HBr (P63/mmc) by rev-vdW-DF2 -> E − E(Cmc21) 402.1 meV/atom
SiSe (P6₃mc, No. 186) by LDA -> E − E(Cmc21) 466.3 meV/atom